According to PBEsol on rescaled r2SCAN geometries, a free-standing 0.62 nm diameter [10-10] nanowire of Ta2N (space group P-3m1) (12 atoms per repeat, as Ta8N4) (remark: another spin state competes) has a max. site magnetic moment of 0.05 μB, a minimum atomic magnetic moment m_min (negative when opposite to the largest moment) of 0.00 μB and a summed site magnetic moments Σm_i per 12-atom cell of 0.34 μB.